{"compound": "Pca21-phase Hf0.5Zr0.5O2 with Mo on 12.5% and vacancies on 6.25% of the cation sites, the vacancies compensating the dopant charge", "system": "zero stress, single Zr14Hf12Mo4O64 SQS, homogeneous polarization switching via the tetragonal phase", "method": "DFT-PBEsol", "remark": "not checked against measurements; the tetragonal structure is distorted", "polarization reversal barrier [meV per formula unit]": 59.5, "ΔE between final and initial polarization states, E_final − E_initial, with dopants kept on their original sites [meV per formula unit]": 19.8, "switched charge density along c divided by two (Ps) [μC cm⁻²]": 36.3}
{"compound": "Mg/Hf co-substituted wurtzite GaN with cation-site fractions of 16.7% Mg and 16.7% Hf", "system": "fully relaxed, one Ga32Mg8Hf8N48 SQS, uniform switching through the layered hexagonal (P6_3/mmc) structure", "method": "r²SCAN+rVV10", "remark": "not checked against measurements", "polarization reversal barrier [meV per formula unit]": 230.3, "ΔE between final and initial polarization states, E_final − E_initial, with dopants kept on their original sites [meV per formula unit]": -1.3, "switched charge density along c divided by two (Ps) [μC cm⁻²]": 120.7}
{"compound": "lutetium-doped wurtzite AlN (8.33% of cation sites)", "system": "(0001) film, in-plane biaxial strain -3%, a single quasi-random Al44Lu4N48 configuration, best (lowest) unconstrained path found for reversing P in 48 f.u.", "method": "DFT-PBEsol", "remark": "not checked against measurements", "polarization reversal barrier [meV per formula unit]": 83.0}
{"compound": "Pca2₁ HfO2 with 3.12% Ca on cation sites, compensated by vacancies on 1.56% of O sites", "system": "(111)-oriented film at -1% epitaxial strain, biaxial, one Hf31CaO63 special quasirandom structure, uniform switching in which polar layers become spacers and vice versa", "method": "DFT (r2SCAN)", "remark": "not checked against measurements", "polarization reversal barrier [meV per formula unit]": 71.4, "ΔE between final and initial polarization states, E_final − E_initial, with dopants kept on their original sites [meV per formula unit]": 21.7, "switched charge density along c divided by two (Ps) [μC cm⁻²]": 50.0}
{"compound": "polar orthorhombic (Pca21) ZrO2", "system": "(001) film at 0% biaxial strain, uniform polarization reversal through the tetragonal structure", "method": "HSE06 on r²SCAN+rVV10 geometries", "remark": "not checked against measurements", "polarization reversal barrier [meV per formula unit]": 42.5}
{"compound": "Ti-doped polar orthorhombic Hf0.5Zr0.5O2 (Pca2₁) with Ti on 6.25% of cation sites", "system": "no applied stress, one quasirandom Hf15Zr15Ti2O64 supercell, single-domain homogeneous reversal, Pbcm-mediated, O crossing from one side of the cation planes to the other", "method": "DFT-PBEsol", "remark": "not checked against measurements", "polarization reversal barrier [meV per formula unit]": 137.8, "ΔE between final and initial polarization states, E_final − E_initial, with dopants kept on their original sites [meV per formula unit]": 0.2, "switched charge density along c divided by two (Ps) [μC cm⁻²]": 67.9}
{"compound": "Si-doped polar orthorhombic HfO2 (Pca2₁) with Si on 6.25% of cation sites", "system": "(001)-oriented film at -1% epitaxial strain, biaxial, one Hf30Si2O64 special quasirandom structure, uniform switching in which polar layers become spacers and vice versa", "method": "r²SCAN+rVV10", "remark": "not checked against measurements", "polarization reversal barrier [meV per formula unit]": 45.3, "ΔE between final and initial polarization states, E_final − E_initial, with dopants kept on their original sites [meV per formula unit]": -1.4, "switched charge density along c divided by two (Ps) [μC cm⁻²]": 45.2}
{"compound": "indium-doped wurtzite Al0.67Sc0.33N (12.5% of cation sites)", "system": "zero stress, single Al26Sc16In6N48 SQS, lowest-energy unconstrained switching path found, 48 f.u. reversed", "method": "DFT-PBEsol", "remark": "not checked against measurements", "polarization reversal barrier [meV per formula unit]": 72.1}
{"compound": "orthorhombic Pca2_1 ZrO2 doped with Sn on 6.25% of the cation sites, with uncompensated vacancies on 1.56% of the O sites", "system": "no applied stress, Zr30Sn2O63 quasirandom supercell (one configuration), homogeneous reversal via polar-spacer layer interchange", "method": "DFT (r2SCAN)", "remark": "not checked against measurements", "polarization reversal barrier [meV per formula unit]": 42.2, "ΔE between final and initial polarization states, E_final − E_initial, with dopants kept on their original sites [meV per formula unit]": 19.9, "switched charge density along c divided by two (Ps) [μC cm⁻²]": 47.0}
{"compound": "wurtzite AlN with Be on 4.17% of the cation sites and O on 4.17% of the anion sites", "system": "stress-free, one quasi-random Al46Be2N46O2 cell, lowest unconstrained path found for polarization reversal in 48 formula units", "method": "r²SCAN+rVV10", "remark": "not checked against measurements", "polarization reversal barrier [meV per formula unit]": 91.7}
{"compound": "Sr/Ti co-substituted wurtzite GaN with cation-site fractions of 12.5% Sr and 12.5% Ti", "system": "zero stress, single Ga36Sr6Ti6N48 SQS, lowest-energy unconstrained switching path found, 48 f.u. reversed", "method": "HSE06 on r²SCAN+rVV10 geometries", "remark": "not checked against measurements", "polarization reversal barrier [meV per formula unit]": 76.4}
{"compound": "polar orthorhombic (Pca21) HfO2 with Ba on 3.12% of the cation sites and compensating vacancies on 1.56% of the O sites", "system": "(111) film at +1% biaxial strain, one quasi-random Hf31BaO63 cell, uniform polarization reversal with the polar and spacer layers swapping roles", "method": "DFT (r2SCAN)", "remark": "not checked against measurements", "polarization reversal barrier [meV per formula unit]": 58.5, "ΔE between final and initial polarization states, E_final − E_initial, with dopants kept on their original sites [meV per formula unit]": 22.2, "switched charge density along c divided by two (Ps) [μC cm⁻²]": 45.3}